LiCu3Be2 (P4/mmm) by PBEsol → ω_log 23.9 meV, electron–phonon coupling constant times mean square phonon energy 340 meV²
KNaMg2As2 (P4mm) by r2SCAN+rVV10 → net magnetic moment μ 0.00 Bohr magnetons per atom
LaAuSb (P-6m2) by r2SCAN → density 9.26 g/cm³, decomposition energy (negative if stable) 60 meV per atom, cohesive energy of the solid 4.36 eV/atom, N(EF) 0.20 per eV per atom
BaSn3I8 (R-3m) by r2SCAN+rVV10 → density 4.85 g/cm³, decomposition energy (negative if stable) 49 meV per atom, cohesive energy of the solid 2.89 eV/atom
HfGeS (P4/nmm) by r2SCAN → minimum over directions of the r2SCAN phonon-limited resistivity ρ at 300 K 14.84 μΩ·cm
MgGe (P4/mmm) by r2SCAN → ΔHf -0.04 eV/atom
LuFe4P12 (Im-3) by r2SCAN → density 5.52 g/cm³, decomposition energy (negative if stable) 50 meV per atom, cohesive energy of the solid 4.25 eV/atom, N(EF) 0.36 per eV per atom
Cs2TlAsI6 (R-3) by r2SCAN+rVV10 → density 4.90 g/cm³, decomposition energy (negative if stable) 40 meV per atom, cohesive energy of the solid 2.52 eV/atom
MgCu3Al4Sn (I-4m2) by r2SCAN, for the best-conducting or the mean polarisation (remark: above a zero of ε1 at 1.89 eV that is too damped to count) → lowest plasmon excitation energy (polarization-averaged or polarized along the best-conducting direction) 15.44 eV
SrAu (Cmcm) by r2SCAN → middle principal plasma frequency normalised by the highest 0.76
Cd6Se5Br2 (I-4m2) by r2SCAN+D4 → net magnetic moment μ 0.00 Bohr magnetons per atom
tantalum monohydride (TaH) (P63mc) by r2SCAN → ΔHf -0.05 eV/atom